Within PBEsol, ZrMoSi4C6 [Pmm2] is found to have a ΔEf of -0.01 eV per atom.